First-principles data

CH3CCH adsorbate on Ni2Al3(10-11), Al-terminated was studied in detailed balance with unit sticking on rev-vdW-DF2 (remark: this method missed its lab check on binding energies), where its desorption rate constant at 200 °C, log10(k/s⁻¹) equals -10.2, its desorption rate constant at 300 °C, log10(k/s⁻¹) equals -5.4 and its desorption rate constant at 400 °C, log10(k/s⁻¹) equals -2.0. Re on Ga's site in wurtzite GaN (space group P63mc) (charge +2, spin 1, about C3v symmetry, nucleus: Ga with 4 N at 1.92 to 2.04 Å, 3.21 Å from the atom with the most spin, mean of 3 alike) was studied in r²SCAN on HSE06 geometries (remark: the isotropic part lacks core polarization; in a test radical the isotropic part was over 25% off the all-electron value), where its gallium-69 contact hyperfine constant equals 52.5 MHz and its axial hyperfine coupling constant b of ⁶⁹Ga (with A∥ = a + 2b) equals 3.77 MHz. Within r²SCAN molecular dynamics, a struck W lattice atom in WSe2 (2H phase, one run with a 17.2 eV PKA bonded to 6 Se atoms, 150-atom cell at 0 K, r2SCAN+rVV10 lattice constants, PKA launched ~3° off [0001] and 48° from the vector to a bonded neighbour, aimed 0.2 Å wide of the Se atom 4.9 Å in front) is found to have an E_kin of the PKA at 97.23 fs of 1.59 eV, an E_kin of the PKA at 141.22 fs of 1.42 eV, an E_kin of the PKA at 211.38 fs of 0.02 eV, an E_kin of the PKA at 316.38 fs of 0.04 eV and an E_kin of the PKA at 473.88 fs of 0.20 eV. A Ga atom (bonded to 5 O; 2.43 Å from the defect) at interstitial H (charge +1; as a hydroxyl; nearest metals Ga at 2.4 Å, Ga at 2.4 Å, Ga at 2.4 Å, In at 2.8 Å and In at 2.9 Å) in amorphous In-Ga oxide (In:Ga = 2:1) was studied in HSE06 on r²SCAN geometries (remark: such values missed their lab check; a learned potential made the glass), where its C_Q(⁷¹Ga) equals 31.8 MHz. Within PBEsol, GaN in the flat-layer P6_3/mmc-type hexagonal structure (planarity imposed), 16.7% of cation sites occupied by In (epitaxially strained to the (0001) plane of the wurtzite phase at 0% biaxial strain, single Ga40In8N48 SQS) (remark: not checked against measurements) is found to have a total energy relative to the wurtzite-structure film of 527.0 meV per formula unit. An ordered monolayer of the phosphonic acid C4H11O3P (R-PO(OH)2 → RPO3H* + ½ H2, R = butyl) on adsorbate-free θ-phase TaN(0001) with Ta as the top layer was studied in r²SCAN+rVV10 on rev-vdW-DF2 geometries (remark: not checked against measurements; the uncoated surface has a lower, rebuilt form; a small difference, which magnifies errors; at one density or more, a head's P has sunk onto the metal, so it's no plain phosphonate; at one density or more, a proton has passed between the heads, so the equation gives their average form), where its reaction energy per additional molecule as coverage goes from 3.84 to 4.48 nm⁻² (negative if favourable) equals -2.6 eV. Sb-doped Si3Ge (P-4m2, 1.56% of Ge sites substituted, 1.9×10²⁰ cm⁻³) (ordered alloy supercell, periodic charge-neutral doping, pristine r2SCAN lattice constants, SOC not included) was studied in LAK on r²SCAN geometries (remark: not checked against measurements), where its electron–dopant scattering potential (rms matrix element × cell volume) for states 0.40 Å⁻¹ apart and 0.20 eV from the band edge equals 43 eV Å³. A surface Pt atom (bonded to H and 9 Pt; level with the adsorbate-free surface's top heavy atom; one of 3 alike) beside the adsorbed product of the step SiH4 → SiH3* + H* on bare Pt(111) surface (θ = 0.94 nm⁻²) was studied in r²SCAN ΔSCF on r²SCAN+rVV10 geometries (remark: its lab check passed, but had no case like this; the program warned about the relaxation's electronic state; the product may have lower forms), where its Pt 4f7/2 core-level binding energy relative to EF (calibrated against one experimental peak) equals 70.85 eV, its Pt 4f7/2 binding energy shift relative to the substrate peak equals -0.21 eV, its Pt 4f7/2 XPS shift due to initial-state effects, measured from the substrate's own peak equals -0.41 eV and its Pt 4f7/2 core-level shift from the substrate line (final-state part only) equals 0.20 eV. Within r²SCAN+rVV10//rev-vdW-DF2, the reaction Ir(EtCp)(CO)2* + O* → Ir(EtCp)(CO)* + CO2* on Ir(111) precovered with 7.4 O per nm² (surface cell area 1.61 nm²) (remark: the same calculation in rev-vdW-DF2 missed its lab check on clean surfaces' barriers; the clean surface's cell may differ in width; the clean surface's value is doubtful; it binds differently on the clean surface) is found to have an ETS(covered) − ETS(clean), both relative to the gas phase of 3.48 eV. Within r2SCAN, a Pt(Ga) center in beta-Ga2O3 (Ga site (6 × O, 1.94–2.07 Å), q = -1) is found to have an O Bader charge (mean of 3 atoms, 2.0 Å from defect centre) of -1.19 e, a Bader effective charge of an individual O atom at a distance of 2.1 Å from the defect center of -1.20 e, a Bader effective charge of an individual O atom at a distance of 2.6 Å from the defect center of -1.29 e, a Bader effective charge of an individual O atom at a distance of 2.7 Å from the defect center of -1.28 e, a Ga Bader charge (mean of 3 atoms, 3.1 Å from defect centre) of 1.99 e and a Bader effective charge of an individual Ga atom at a distance of 3.2 Å from the defect center of 2.00 e. Within PW6B95-D3(BJ)//ωB97X-D3(BJ), the gas-phase abstraction Ni(EtCp)2 + CH3 → Ni(cyclo[C(CHCH3)CHCHCHCH])(EtCp) + CH4 (remark: the same calculation in ωB97M-V missed its lab check on activation energies; spin-contaminated; part of the path wasn't followed, so the barrier may be higher) is found to have a ΔH‡ (298 K, doublet path, vs. separated reactants) of 16.3 kJ/mol. Within harmonic transition-state theory on rev-vdW-DF2, the reaction AlH(CH3)2* → AlH(CH3)* + CH3* on Al/Co-terminated CoAl(110) precovered with 6.6 Cl per nm² (0.91 nm² cell) (remark: this method missed its lab check on clean surfaces' barriers; a bond is so stretched that an adsorbate may be little more than its pieces; an adsorbed state may be short-lived; the barrier may be too high, as the path starts above the reactants' lowest state; further bonds break past the saddle) is found to have a log10 of the reverse rate coefficient in s⁻¹ per surface site at 300 °C, for unit coverages of the reacting species of 7.0.